Calculated properties

Formula & Space group & System & Method & Remark & Result \\
\hline
MoO$_2$Br$_2$* + SiI$_3$* -> MoO$_2$Br* + SiBrI$_3$* on Si-terminated tetragonal MoSi$_2$ (112) & - & - & harmonic transition-state theory on RPBE//rev-vdW-DF2 & further bonds break past the saddle & base-10 logarithm of the per-site forward rate constant in s⁻¹ at 200 °C and unit coverages 5.5; base-10 logarithm of the per-site forward rate constant in s⁻¹ at 300 °C and unit coverages 6.7; base-10 logarithm of the per-site forward rate constant in s⁻¹ at 400 °C and unit coverages 7.6 \\
the gas-phase ion-pair formation e⁻ + MeCHO → CH2CHO⁺ (rearranged) + H⁻ + e⁻ & - & parent molecule: acetaldehyde & CCSD(T)//ωB97X-D3(BJ) & not checked against measurements & E$_{th}$ (thermochemical, 0 K) 12.41 eV \\
(11$\bar{2}$0)-cut slab of B4 (wurtzite, P63mc) AlN with 10 cationic layers and vacuum on both sides & - & with 1 HF taken up on each face per 27 Å² cell & r2SCAN on r2SCAN+rVV10 geometries & not checked against measurements & surface energy γ (mean of both faces, relative to the crystal and free HF at 0 K) 0.64 J/m^2; total energy minus the energies of bulk wurtzite (B4, P63mc) and isolated HF at 0 K 106.4 meV per cation; reaction energy per HF taken up by the bare film (negative if exothermic) -3.173 eV \\
clean Ir(111) & - & C atom (in C2H6NSi; bonded to 3 H and N; one of 2 alike) of reacted SiH3(NMe2) (split into C2H6NSi (on Ir) and 3 × H (on Ir)), coverage 0.98 per nm² & r2SCAN on r2SCAN+rVV10 geometries & other products may be lower & ground-state Bader charge of C 0.44 e \\
rhombohedral Al$_4$C$_3$ & R$\bar{3}$m & - & optB88-vdW//rev-vdW-DF2 & not checked against measurements & Δ$_f$G at T = 200 °C within the harmonic approximation -0.240 eV atom⁻¹; Δ$_f$G at T = 300 °C within the harmonic approximation -0.235 eV atom⁻¹; Δ$_f$G at T = 400 °C within the harmonic approximation -0.230 eV atom⁻¹ \\
hydrolytic cleavage of the silicon–oxygen bond of the SiO$_2$ model compound SiF$_3$-OSi(OH)$_2$F by H$_3$O⁺ in aqueous acid & - & 3 further explicit waters, etchant at 1 mol/L, associative path & ωB97M-V/C-PCM//B3LYP-D4 & this method missed its lab check; the change with temperature is unreliable; probably too high, as the hydronium must stay beside the bond & base-10 logarithm of the per-bond Eyring rate in s⁻¹ at 80 °C and an etchant concentration of 1 mol L⁻¹ -2.2; base-10 logarithm of the per-bond Eyring rate in s⁻¹ at 160 °C and an etchant concentration of 1 mol L⁻¹ -1.6 \\
NH$_2$NH(a) → NH$_2$(a) + NH(a) on the molybdenum (321) surface & - & - & harmonic transition-state theory on r2SCAN+rVV10//rev-vdW-DF2 & the same calculation in rev-vdW-DF2 missed its lab check on barriers & log10(k$_1$/s⁻¹), forward step, T = 200 °C 8.3; log10(k$_1$/s⁻¹), forward step, T = 300 °C 9.3; log10(k$_1$/s⁻¹), forward step, T = 400 °C 9.9; log₁₀(k_−1/s⁻¹), reverse step, per site with θ = 1 for each reacting adsorbate, T = 300 °C -18.0 \\
a (110) superlattice of rock-salt SrO and BaO & - & 2 and 2 cation planes in turn, stress-free, space group Pmmn & r2SCAN+rVV10 & not checked against measurements & ⟨Sr–X⟩ bond length 2.607 Å; minimum Sr bond distance d$_{min}$ 2.570 Å; effective number of nearest neighbors around Sr 5.9; largest deviation of Sr from its ideal lattice site 0.05 Å; ⟨Ba–X⟩ bond length 2.719 Å; minimum Ba bond distance d$_{min}$ 2.672 Å \\
reaction SiC* → C* + Si* on Co/Si-terminated CoSi(100) & - & - & r2SCAN+rVV10//rev-vdW-DF2 & the same calculation in rev-vdW-DF2 missed its lab check; the slab's lower magnetic state isn't used & barrier height from the adsorbed reactant to the transition state 1.05 eV \\
amorphous In-Ga-Zn oxide (In:Ga:Zn = 4:1:1) & - & O atom (bonded to 2 In and 1 Ga; 3.97 Å from the defect) at interstitial H (charge -1; as a hydroxyl; nearest metals Zn at 2.5 Å, In at 2.8 Å, In at 2.8 Å, Ga at 3.0 Å and Ga at 3.1 Å) & r2SCAN & such values missed their lab check; a learned potential made the glass; it may ionize in a larger cell; metals trap two of the electrons, and in HSE06 such forms are almost never as stable as charge +1 & NQCC C_Q for ¹⁷O 5.61 MHz; EFG asymmetry parameter η 0.14 \\
(0001)-oriented β-phase Si$_3$N$_4$ with surface densities of 6.0 F/nm² and 6.0 NH/nm², onto which 5.3 HF/nm² have then adsorbed & - & 1.50 nm² cell & r2SCAN+rVV10 & a rebuilt layer, which a real surface needn't reach & mean q$_{Bader}$(Si) before modification, lifted surface Si bonded to 1 added F atoms 3.27 e; mean Bader charge after the modification, lifted surface Si bonded to 1 F of the added atoms 3.30 e; mean d(Si–N) of intact back bonds before modification (lifted surface Si bearing 1 added F) 1.704 Å; d$_{avg}$ of uncleaved silicon–nitrogen back bonds once the surface is modified (lifted surface Si carrying 1 added F) 1.709 Å \\
Ag & Fm$\bar{3}$m & suspended (100)-oriented film, 1.23 nm in thickness,, 6 atomic layers, 300 K, current along [011] & PBEsol + non-self-consistent spin-orbit coupling on rescaled r2SCAN geometries & not checked against measurements & ballistic conductance per width G/W at -0.2 eV relative to the Fermi level 13.5 G₀/nm; ballistic conductance per width G/W at -0.1 eV relative to the Fermi level 13.6 G₀/nm; ballistic conductance per width G/W at +0.1 eV relative to the Fermi level 14.2 G₀/nm; ballistic conductance per width G/W at +0.2 eV relative to the Fermi level 14.5 G₀/nm \\
phosphorus ad-atom on a single freestanding sheet of 2H-phase MoSe$_2$ & - & - & dielectric-dependent range-separated hybrid r2SCAN & the same atoms are lower as another defect; such values missed their lab check & donor level (+/0) above E$_v$ 0.60 eV; donor ionization energy (+/0) 1.83 eV; ε(+1/0) − E$_{vac}$ -5.38 eV; acceptor ionization energy (0/-) 1.91 eV; acceptor level (0/-) below E$_c$ 0.53 eV; ε(0/-1) − E$_{vac}$ -4.08 eV \\
freestanding (111)-oriented monoclinic HfO$_2$ (P21/c) thin film with a thickness of 5 cation layers & - & with 5 H2O taken up on each face per 49 Å² cell & r2SCAN on r2SCAN+rVV10 geometries & the same calculation in r2SCAN+rVV10 missed its lab check & surface energy γ (mean of both faces, relative to the crystal and free H2O at 0 K) -0.44 J/m^2; reaction energy per H$_2$O taken up by the bare film (negative if exothermic) -1.167 eV \\
SiO$_2$ model cluster SiF$_3$-OSiH$_3$ at the second intermediate of its silicon–oxygen bond cleavage by HF in aqueous medium & - & 3 further explicit waters, etchant at 1 mol/L, associative path; at this point: adduct & B3LYP-D4/C-PCM & - & Si–O distance to the leaving group 1.766 Å \\
Si dangling bond (backed by two N and one O) with P in place of the Si near the interface of SiO2 on Si3N4 & - & 0.7 Å into the amorphous Si3N4 from interface 2 & HISS & one site in one model; the glass itself may hold the carrier; the defect moves or rebonds away from this site; the same calculation in HSE06 missed its lab check & +2/+1 trap level above the valence band edge of amorphous Si$_3$N$_4$ 0.30 eV \\
single zinc adatom on suspended monolayer HfSe$_2$ (1T polytype) without defects & - & - & HSE06+rVV10 on r2SCAN+rVV10 geometries & the same calculation in r2SCAN+rVV10 missed its lab check; may not be converged & penetration transition-state energy vs. free atom 2.60 eV \\
cubic BAs & - & Ti interstitial & r2SCAN with HSE06 band edges & a lower state may be missing; a charge may not be stable & upper limit of the stable charge-state range 2 e \\
H_i defect in amorphous Ga-Zn oxide, cation ratio Ga:Zn = 1:1 & - & 162-atom sample no. 4 & HISS & a learned potential made the glass; the activation energy is too high, to judge by measurements; the highest saddle's energy is only estimated & long-range migration barrier from the lowest-energy site, charge state +1 1.60 eV \\
gaseous PbOCl & - & name: chlorooxolead & binary-encounter-Bethe (BEB) theory on Hartree-Fock orbitals with an ωB97M-V threshold & not checked against measurements; too low, as an outer core shell is left out & total electron impact ionisation cross-section at 100 eV 7.86 Å²; total electron impact ionisation cross-section at 200 eV 6.13 Å²; total electron impact ionisation cross-section at 500 eV 3.55 Å²; total electron impact ionisation cross-section at 1000 eV 2.14 Å² \\
Mn + Sn system (two neutral atoms in free space) & - & lowest electronic state found, classical scattering by the repulsive part of the potential, by centre-of-mass energy & scalar-relativistic CCSD(T) & not checked against measurements; less sure, as one determinant describes the pair poorly & MTCS at 100 eV 4.57 Å²; MTCS at 300 eV 2.79 Å² \\
the product complex of the gas-phase reaction Ru(EtCp)(dmpd) + Si(NH2)4 → Ru(NHSi(NH2)3)(EtCp) + Hdmpd & - & singlet; second reactant: a molecular model of an amino group; surface modeled: silicon nitride; Hdmpd: 2,4-dimethyl-1,3-pentadiene, dmpd: 2,4-dimethylpentadienyl & ωB97X-D3(BJ) & - & Ru–C distance (bond broken in the reaction) 2.13 Å; Ru-C MBO (bond broken on reaction) 2.43; H–N distance (bond broken in the reaction) 2.60 Å; H-N MBO (bond broken on reaction) 0.00; r_Ru–N (bond formed during the reaction) 2.08 Å; Mayer bond index of the Ru-N bond that the reaction creates 0.62 \\
La + Ta system (two neutral atoms in free space) & - & lowest electronic state found, the interaction energy over the bare nuclei's repulsion & scalar-relativistic r2SCAN & not checked against measurements & screening function Φ(R = 0.4 Å) 0.0578; screening function Φ(R = 0.45 Å) 0.0449; screening function Φ(R = 0.5 Å) 0.0356; screening function Φ(R = 0.6 Å) 0.0233; screening function Φ(R = 0.7 Å) 0.0155; screening function Φ(R = 0.8 Å) 0.0105 \\
Ni$_2$Si & Pnma & suspended (001)-oriented film, 0.35 nm in thickness,, 6 atomic layers, both faces Ni-terminated and cut 0.64 Å above the next Si layer & RPBE on rescaled r2SCAN geometries & - & N(E$_F$) 0.573 states/(eV atom) \\